- elementary step CH<sub>3</sub>CH<sub>2</sub>CH<sub>2</sub>CH<sub>2</sub>* → CH<sub>3</sub>CH<sub>2</sub>CH<sub>2</sub>CH* + H* at the Ni/Si-terminated (111) surface of NiSi: rev-vdW-DF2 (remark: not checked against measurements) ΔE<sub>rxn</sub> (species adsorbed separately) 0.12 eV
- the reaction TiCl4* + AlH3* → AlH3Cl* + TiCl3* on Al-terminated γ-TiAl(110): r2SCAN+rVV10//rev-vdW-DF2 (remark: this method puts whole depositions too far uphill; a bond is so stretched that an adsorbate may be little more than its pieces; the energy of spin polarization is rev-vdW-DF2's; the slab's lower magnetic state isn't used) ΔE<sub>rxn</sub> (species adsorbed separately) -0.13 eV
- cubic diamond (carbon), pair made of a substitutional nitrogen dopant and a substitutional oxygen dopant, energetically preferred configuration in each charge state: HSE06 hydrostatic strain-induced shift in formation energy for charge state q = +1 at ΔV/V = -1.5%, with E<sub>F</sub> at the valence band maximum 82 meV, hydrostatic strain-induced shift in formation energy for charge state q = +1 at ΔV/V = +1.5%, with E<sub>F</sub> at the valence band maximum -81 meV, formation energy relative to the unstrained crystal at -2% biaxial strain in the (001) plane, most stable orientation, defect charge +1, Fermi energy at the valence band edge 306 meV, formation energy relative to the unstrained crystal at +2% biaxial strain in the (001) plane, most stable orientation, defect charge +1, Fermi energy at the valence band edge 35 meV, formation enthalpy change of the defect in charge state +1 with uniaxial loading along [110] to -1% strain, preferred orientation, Fermi energy at the valence-band edge -17 meV, formation enthalpy change of the defect in charge state +1 with uniaxial loading along [110] to +1% strain, preferred orientation, Fermi energy at the valence-band edge -102 meV
- polar orthorhombic (Pca21) ZrO2 with Ba on 3.12% of the cation sites and compensating vacancies on 1.56% of the O sites, (001) film at +1% biaxial strain, one quasi-random Zr31BaO63 cell, lowest unconstrained path found for polarization reversal in 32 formula units: LDA (remark: not checked against measurements) energy barrier for polarization reversal 36.1 meV per formula unit
- the gas-phase dissociative ionization e⁻ + AlMe2(NHtBu) → AlMe(NHtBu) + CH3⁺ + 2 e⁻: B2GP-PLYP-D3(BJ)//ωB97X-D3(BJ) (remark: not checked against measurements) reaction threshold energy from thermochemistry at 0 K 13.24 eV
- N<sub>2</sub>H<sub>4</sub> adsorbed on the clean TiN(100) surface, molecularly adsorbed at 0.86 per nm²: r2SCAN+rVV10 (remark: the program warned about an electronic state) net charge of the adsorbed species by Bader partitioning 0.01 e, Δφ upon adsorption -0.84 eV
- zinc-blende GaAs in F-43m, H on As's site, charge +2, H relaxed off the site, no free-carrier scattering, 1e20 defects/cm³: PBEsol (partly with r2SCAN force constants) + T-matrix and Boltzmann transport (remark: the same calculation in r2SCAN missed its lab check on dopants that give free carriers; rough, as an atom is too loosely held to be harmonic) average defect scattering rate of 0.5 THz phonons from mass contrast alone 0.015 ns⁻¹, average defect scattering rate of 1 THz phonons from mass contrast alone 0.25 ns⁻¹, average defect scattering rate of 1.5 THz phonons from mass contrast alone 1.5 ns⁻¹, average defect scattering rate of 2 THz phonons from mass contrast alone 7.2 ns⁻¹, average defect scattering rate of 3 THz phonons from mass contrast alone 32 ns⁻¹, average defect scattering rate of 4 THz phonons from mass contrast alone 10 ns⁻¹
- gaseous Ti(O)H2⁻, doublet, anion of: dihydridooxotitanium: ωB97X-D3(BJ) ZPE 0.308 eV
- a-InGaZnO<sub>4</sub> (cooling rate 270 K/ps), O atom (bonded to 2 In and 1 Zn; 3.63 Å from the defect) at an O vacancy (charge +2; the missing O was bonded to 2 In and 1 Ga; nearest metals Ga at 1.9 Å, In at 2.4 Å, In at 2.6 Å, Ga at 3.5 Å and Ga at 3.5 Å): r2SCAN (remark: not checked against measurements; a learned potential made the glass; without the cell's charged background, about 0.2 eV higher per unit of positive charge; with the core hole its sign may differ) initial-state O 1s core-level binding energy shift relative to the O average in the defect-free film -0.07 eV, change in the atom's initial-state O 1s binding energy on introducing the defect 0.31 eV
- gaseous AlMe(SMe), name: (methanethiolato)(methyl)aluminium: ωB97M-V//ωB97X-D3(BJ) Al 3s contribution to the orbital occupied by the extra electron at the optimized anion geometry 38 %, Al 3p contribution to the orbital occupied by the extra electron at the optimized anion geometry 32 %, S 3p contribution to the orbital occupied by the extra electron at the optimized anion geometry 9 %, C 2p contribution to the orbital occupied by the extra electron at the optimized anion geometry 8 %, fraction of the excess-electron orbital not spanned by the occupied free-atom shells at the anion equilibrium geometry 8 %, RMS orbital radius of the additional electron in the relaxed negative ion 2.2 angstrom
- magnesium-doped HfO<sub>2</sub> in the polar Pca2_1 phase, Mg on 3.12% of cation sites with compensating V_O on 1.56% of O sites, coherent with the (111) plane of the polar phase at 0% biaxial strain, in its own most stable orientation, one SQS supercell (Hf<sub>31</sub>MgO<sub>63</sub>): HSE06 on r2SCAN+rVV10 geometries (remark: not checked against measurements) calculated E<sub>g</sub> (counting any defect levels) 5.4 eV
- interstitial H near the orthorhombic Hf<sub>0.5</sub>Zr<sub>0.5</sub>O<sub>2</sub>(100)/amorphous SiO<sub>2</sub> interface, depth of 2.8 Å in amorphous SiO<sub>2</sub> from interface 2, 1 O neighbor(s) in charge state +1, 1 Si and 1 Zr neighbor(s) in charge state -1: TASK (remark: one site in one model; a metastable level in HSE06; its depth differs with its charge; the same calculation in HSE06 missed its lab check) ε(+1/0) above the valence band of orthorhombic-phase Hf<sub>0.5</sub>Zr<sub>0.5</sub>O<sub>2</sub> 4.27 eV, ε(0/-1) above the valence band of orthorhombic-phase Hf<sub>0.5</sub>Zr<sub>0.5</sub>O<sub>2</sub> 2.05 eV
- reaction Ru(acac)3* + O* → Ru(CH3C(O)CHC(CH2)O)(acac)2* + OH* on Ru(0001) precovered with 5.0 O per nm², 1.59 nm² cell, acac: acetylacetonate: optB88-vdW//rev-vdW-DF2 (remark: the same calculation in rev-vdW-DF2 missed its lab check on clean surfaces' barriers; the clean surface's cell may differ in width) change in transition-state energy from the clean surface, with both energies relative to the gas 0.99 eV
- Si<sub>32</sub>P<sub>4</sub>O<sub>74</sub> supercell representing PSG with Si/P = 8, reaction Si-O + HF → Si-F + H-O of one molecule with one Si-O bond, site selected as typical, Si–O distance 1.61 Å, first shell of 4 O for the attacked Si and 2 Si for the leaving O, Si–O–Si = 162°: r2SCAN+rVV10 (remark: the glass is a bond-switching model; rough, as the saddle's unstable mode wasn't resolved; a higher saddle may lie on the way) ZPE correction to the barrier measured from the separated reactants (free gas and empty glass) 0.07 eV
- amorphous indium gallium oxide (3:1 In:Ga) with one O replaced by N, site: O, original bonds: In 2.15/2.16/2.17/2.21 Å, Fermi level: CBM, reference states: ½N<sub>2</sub> and ½O<sub>2</sub>: DD-PBE0 (remark: a learned potential made the glass; not checked against measurements, and a related check on crystals missed; one site in one model; includes a lasting rearrangement of the glass) defect formation energy, q = +1 6.33 eV
- Rh2 cluster on Rh(111), lowest-energy 2D structure, lying flat: PBEsol smallest Rh-Rh separation within the cluster 2.46 angstrom, shortest bond length to surface Rh 2.44 angstrom, sum of the Bader charges of the cluster atoms 0.01 e, net spin magnetization of the cluster by Hirshfeld partitioning 0.0 μ_B, adhesion energy from a single-point free-cluster reference at the supported geometry (positive if bound) 7.28 eV
- amorphous HfSiO4, reaction Hf-O + H2O → Hf-OH + H-O of one molecule with one Hf-O bond, at one 2.07 Å bond picked as typical, with the attacked Hf bonded to 6 O, and the leaving O to 3 Hf at angles of 98° and 138° to the bond, with the molecule beside it, before it reacts: r2SCAN+rVV10 (remark: a learned potential made the glass; other bonds change too) Bader effective charge of the Hf being attacked 2.64 e, Bader charge of the leaving oxygen -1.26 e, Bader charge of the oxygen from the molecule -1.31 e, partial charge (Bader) on the transferred H 0.68 e
- a parallel bilayer of PtSe2 on SnS2 in AbC AbC stacking, sites lettered from the bottom, anions in capitals, strained to a common lattice: LDA (remark: not checked against measurements) valence band edge E<sub>v</sub> relative to the vacuum above the top surface -5.633 eV, CBM vs. vacuum (top surface) -5.404 eV
- pristine p(2×2)-reconstructed Ge(100) with buckled dimers, C atom (in C2H6In; bonded to 3 H and In; one of 2 alike) of reacted InMe3 (split into C2H6In (on Ge) and CH3 (on Ge)), 0.78 nm⁻² coverage: PBEsol ΔSCF on r2SCAN+rVV10 geometries (remark: not checked against measurements; other products may be lower) C 1s XPS chemical shift vs. gas-phase In(CH3)3 (C bonded to 3 H and In) -0.97 eV
- a-In–Ga–Zn–O with cation ratio In:Ga:Zn = 10:1:1, In atom (with a share of the trapped electrons; neighbours O at 2.15, 2.23 and 2.29 Å; nearest metal Zn at 2.72 Å; 3.75 Å from the defect) at interstitial H (charge -1; as a hydroxyl; nearest metals Zn at 2.5 Å, In at 2.6 Å, In at 2.7 Å, In at 3.4 Å and In at 3.6 Å): r2SCAN (remark: not checked against measurements; a learned potential made the glass; it may ionize in a larger cell; metals trap two of the electrons, and in HSE06 such forms are almost never as stable as charge +1; includes a lasting rearrangement of the glass; without the cell's charged background, about 0.2 eV higher per unit of positive charge; with the core hole its sign may differ) initial-state In 1s core-level binding energy shift relative to the In average in the defect-free film 0.31 eV, change in the atom's initial-state In 1s binding energy on introducing the defect -0.07 eV
- first transition state in the aqueous cleavage of the Si-C bond of Si(CH2SiH3)2(OH)-CH2SiH3 (a cluster model of SiC or SiCO) by HF, 3 further explicit waters, etchant at 1 mol/L, dissociative path; at this point: H transfer: B3LYP-D4/C-PCM Si–C_LG distance (LG: leaving group) 1.977 angstrom, magnitude of the imaginary wavenumber 855 cm⁻¹
- gas-phase dissociative ionization e⁻ + TaCl4(OMe) → TaCl3(OMe) + Cl⁺ + 2 e⁻: PBE0-D3(BJ)//ωB97X-D3(BJ) (remark: not checked against measurements) reaction threshold energy from thermochemistry at 0 K 16.88 eV
- ScRuSi in Pnma, No. 62, at the r2SCAN equilibrium geometry, lattice constants ordered b < a < c: HSE06 specific Sharvin conductance, (001) plane 0.529 ×10¹⁵ S/m², specific Sharvin conductance, (100) plane 0.373 ×10¹⁵ S/m², specific Sharvin conductance, (010) plane 0.639 ×10¹⁵ S/m², specific Sharvin conductance, (110) plane 0.578 ×10¹⁵ S/m², specific Sharvin conductance, (101) plane 0.467 ×10¹⁵ S/m², specific Sharvin conductance, (011) plane 0.640 ×10¹⁵ S/m²
- a-In–Ga–Zn–O with cation ratio In:Ga:Zn = 1:3:2, Ga atom (bonded to 5 O; 3.83 Å from the defect) at interstitial H (charge -1; as H on metal; nearest metals Zn at 1.9 Å, In at 1.9 Å, Ga at 2.6 Å, In at 2.8 Å and Zn at 2.8 Å): LAK on r2SCAN geometries (remark: such values missed their lab check; a learned potential made the glass; usually not the lowest form at this charge; includes a lasting rearrangement of the glass; the sign means little, as η is near 1) ⁷¹Ga QCC (C_Q) 20.2 MHz